First-principles data

Sc3Ga (P63/mmc) | r2SCAN | total magnetic moment per atom: 0.5 μ_B/atom
AgGaTeS (I212121) | r²SCAN+rVV10 | total magnetic moment per atom: 0.0 μ_B/atom
BaAl2Te4 (P4/nbm) | r²SCAN+rVV10 | total magnetic moment per atom: 0.0 μ_B/atom
stillwellite-type CaBPO5 | r2SCAN | total magnetic moment per atom: 0.0 μ_B/atom
post-titanite CaGe2O5 | r2SCAN | total magnetic moment per atom: 0.0 μ_B/atom
V2SiO5 (P-1) | HSE06 (remark: the magnetic order is undecided) | total magnetic moment per atom: 0.0 μ_B/atom
Sc7Mn6Ge8 (I4/mmm) | r2SCAN | total magnetic moment per atom: 0.0 μ_B/atom
La2ZnPdO6 (P21/c) | r2SCAN | total magnetic moment per atom: 0.0 μ_B/atom
Ag2CdGeS4 (Pmn21) | r²SCAN+rVV10 | total magnetic moment per atom: 0.0 μ_B/atom
Y3GaN (Pm-3m) | r2SCAN | total magnetic moment per atom: 0.0 μ_B/atom
C15 PrOs2 | r2SCAN (remark: 4f moments left out) | total magnetic moment per atom: 0.0 μ_B/atom; vs experiment: PrOs2 (P63/mmc): saturation moment per atom = 0.333 μB (0 K)
CaRhGa6 (P4/mmm) | r2SCAN | total magnetic moment per atom: 0.0 μ_B/atom
brannerite-type MgV2O6 (C2/m) | r2SCAN | total magnetic moment per atom: 0.0 μ_B/atom
Ag3V4O12 (P1) | r²SCAN+U | total magnetic moment per atom: 0.0 μ_B/atom
Na2MnGeS4 (I-4) | HSE06 | total magnetic moment per atom: 0.0 μ_B/atom
ZrSiTe (P4/nmm) | r²SCAN+rVV10 | total magnetic moment per atom: 0.0 μ_B/atom